Q: What does PBEsol give for a (010) film of Au2Ag6Sb (about 13 Å thick (on the ordered crystal's own axes), with Hg for the outermost Ag)?
A: The mean distance to the closest neighbouring atom is 2.868 Å, the distance between the outermost atomic planes is 12.59 Å and the distance from a substituent to the closest unsubstituted atom of the slab is 2.950 Å.

Q: What does r²SCAN+D3(BJ)-ATM give for Li2NbO3(010) (C2/m) (4.4 Å film)?
A: The IP is 4.9 eV.

Q: What does r2SCAN give for Mn3Ni(0001) (P63/mmc) (5.9 Å film)?
A: The magnetic moment per atom is 3.0 Bohr magnetons per atom.

Q: What does r2SCAN give for YScAs(101) (P4/nmm) (7.2 Å film)?
A: The mean distance to the closest neighbouring atom is 2.818 Å, the z_max − z_min of the slab's atomic positions is 5.665 Å and the shortest nearest-neighbor distance is 2.726 Å.

Q: What does PET-OMAD-S (machine-learned potential) give for In substituting for Te in Te (Pm-3m) (1 in 64)?
A: The substitutional energy is -0.4 eV.

Task: estimate the HSE03 result for BaMg3Ga2(100) (C2/m) (7.7 Å film) (remark: doubtful: it includes the strain energy of another functional's geometry).
Answer: surface energy σ 0.7 J/m2

Q: What does r2SCAN give for a nickel dopant on a tungsten site (next to 8 W) in FeW3 (Fm-3m) (1 in 24)?
A: The density of states within about 0.4 eV of the Fermi energy is 0.650 states/eV per atom, the spin polarization ratio near the Fermi energy is 23.40 %, the net spin magnetization integrated over the cell is 16.7 μ_B and the largest atomic spin magnetic moment is 2.454 μ_B.

Task: estimate the r2SCAN result for PtCu2(101) (I41/amd) (10.9 Å film).
Answer: density of states within about 0.2 eV of the Fermi energy 0.509 states/eV per atom

Task: estimate the r2SCAN result for Hf3TiNb2CoSb2 (Amm2).
Answer: volume per atom 19 Å^3/atom

Q: What does HSEsol give for MgHgS2 (Pmc21)?
A: The calculated energy gap is 2.1 eV.

Q: What does r²SCAN+SOC give for a gold dopant on a mercury site (next to 4 Te) in Hg5SeTe4 (I-4) (1 in 15) (remark: doubtful: it includes the strain energy of another functional's geometry)?
A: The substitutional energy is 0.7 eV.

Task: estimate the PET-MAD-S 1.6 (machine-learned potential) result for a tantalum dopant on a zirconium site (15-fold site) in MgZr3N (Cmcm) (1 in 18).
Answer: substitutional energy 0.8 eV

Q: What does r²SCAN+rVV10 give for Y2SSeH2(11-20) (P-3m1) (5.6 Å film)?
A: The electron affinity χ is 3.0 eV.

Q: What does PBEsol give for MgZn2S3(100) (Cmc21) (5.8 Å film)?
A: The electron affinity χ is 3.4 eV.

Q: What does LDA (VWN) give for a tin dopant on an antimony site (site 1 of 2) in Pd12InSb3 (P4/mmm) (1 in 6)?
A: The density of states within about 0.4 eV of the Fermi energy is 0.414 states/eV per atom.

Task: estimate the MS-PBEl result for a bromine dopant on a sulfur site (site 4 of 4) in Ta2NbWS8 (Pmm2) (1 in 32).
Answer: density of states within about 0.4 eV of the Fermi energy 0.471 states/eV per atom